r2SCAN meta-GGA gives Fe2CoRh6 [Fmmm] a nearest neighbours (Fe–Rh) of 2.56 Å and a nearest neighbours (Co–Rh) of 2.60 Å.
r2SCAN meta-GGA gives Mg5Pd2Ag [Pbam] a permittivity at 633 nm (ε1) of -15 and a permittivity at 633 nm (ε2) of 14.
r2SCAN meta-GGA predicts that HfCoPtZn [F-43m] has a mean Bader basin volume (Hf) of 12.4 Å³, a mean Bader basin volume (Co) of 13.9 Å³, a mean Bader basin volume (Pt) of 22.0 Å³ and a mean Bader basin volume (Zn) of 12.2 Å³.
r2SCAN+U predicts that LiY5Mo2O12 [Cm] has a quadrupole coupling size (Mo) of 5.39 MHz and a highest NQR line (Mo) of 1.47 MHz.
r2SCAN meta-GGA gives Sr2Ni6B [Fm-3m] a formation energy of 0.15 eV per atom.
r2SCAN meta-GGA gives Ni2In2Ga [Immm] a quadrupole coupling size (In) of 87.4 MHz, a highest NQR line (In) of 13.4 MHz, a field gradient Vzz (Ga) of 14.8 ×10²¹ V/m², a field gradient's asymmetry (Ga) of 0.74, a quadrupole coupling size (Ga) of 61.1 MHz and a highest NQR line (Ga) of 33.2 MHz.
r2SCAN+rVV10 gives Na2PdIBr6 [P1] an energy above hull of 82 meV/atom, a cohesive energy of 2.50 eV/atom, a density of 4.10 g/cm³ and a formation energy with spin-orbit coupling of -0.795 eV/atom.
r2SCAN+rVV10 predicts that Rb2ThBr4F2 [C2/m] has a hole mass (at 21° from [101]) of 0.67 m_e, a hole mass (at 17° from [10−1]) of 5.0 m_e and a hole mass (along b) of 6.5 m_e.
r2SCAN meta-GGA gives DyPt2Ge2 [P4/nmm] a mean Bader basin volume (Dy) of 16.8 Å³, a mean Bader basin volume (Pt) of 22.5 Å³ and a mean Bader basin volume (Ge) of 15.0 Å³.
r2SCAN+U predicts that Li6MnBr8 [Fm-3m] has a mean field temperature of 2.2 K, a Curie Weiss temperature of -6.7 K, a magnon bandwidth of 0.46 meV and a fastest magnon speed of 0.38 km/s.
r2SCAN meta-GGA predicts that Y5MgRh6 [Immm] has a width of hyperbolic range of 0.00 eV and a mean interband ε2 from 800 to 2500 nm of 39.
r2SCAN meta-GGA predicts that Ni5AlB2 [Immm] has a quadrupole coupling size (B) of 0.363 MHz and a highest NQR line (B) of 0.183 MHz.
r2SCAN+rVV10 gives K2Nb3Br9 [C2/m] a mean Bader basin volume (K) of 22.3 Å³, a mean Bader basin volume (Nb) of 14.8 Å³ and a mean Bader basin volume (Br) of 34.9 Å³.
r2SCAN+rVV10 predicts that RbPuBr5 [C2/c] has a net magnetic moment of 0.00 μB per atom.
r2SCAN+rVV10 gives Sr2Ca2Bi2S [I4/mmm] a distance to the next valence band of 0.08 eV.
r2SCAN meta-GGA gives La2AgAu4Al3 [P-4m2] an interband ε2 (0.5 eV) of 93, an interband ε2 (0.75 eV) of 44, an interband ε2 (1 eV) of 35, an interband ε2 (1.25 eV) of 27, an interband ε2 (1.5 eV) of 21 and an interband ε2 (2 eV) of 15.
r2SCAN meta-GGA predicts that Na3RhO4 [P2/c] has a net magnetic moment of 0.00 μB per atom.
r2SCAN meta-GGA predicts that Ba2LaBiO6 [Fm-3m] has a mean electron effective mass of 0.47 electron masses.
r2SCAN meta-GGA gives BaAg3 [R-3m] a permittivity at 633 nm (ε1) of -7.2 and a permittivity at 633 nm (ε2) of 7.3.
r2SCAN meta-GGA gives Hf3Zr3GeSb2 [P-62m] a mean Bader basin volume (Hf) of 19.2 Å³, a mean Bader basin volume (Zr) of 17.0 Å³, a mean Bader basin volume (Ge) of 23.5 Å³ and a mean Bader basin volume (Sb) of 30.7 Å³.
r2SCAN+rVV10 predicts that Ba6TeSe3Cl2 [C2/m] has a plasma frequency of 3.11 eV, a rms Fermi velocity of 6.37 ×10⁵ m/s, a resistivity times mean free path of 33.2 ×10⁻¹⁶ Ω m², a lowest plasma frequency of 2.92 eV, a highest plasma frequency of 3.20 eV and a resistivity times mean free path along best axis of 31.7 ×10⁻¹⁶ Ω m².
r2SCAN+rVV10 gives ScTi2Te4 [C2/m] a states at the Fermi level of 0.40 per eV per atom.
r2SCAN meta-GGA gives SrAgGa3 [I4mm] a resistivity times mean free path along worst axis of 17.2 ×10⁻¹⁶ Ω m².
r2SCAN meta-GGA gives Mo12CoSi3 [Pmmm] a net magnetic moment of 0.00 μB per atom.